Computed values

LiCd₂Zn₂AlS₆ (P1) | r2SCAN+rVV10 | D_calc: 3.77 g/cm³ | energy above the convex hull of competing phases: 21 meV per atom | energy of cohesion: 3.53 eV/atom
Heusler Co₂MnSb | r²SCAN | D_calc: 9.18 g/cm³ | energy above the convex hull of competing phases: -9 meV per atom | energy of cohesion: 3.97 eV/atom | DOS at E_F: 0.20 per eV per atom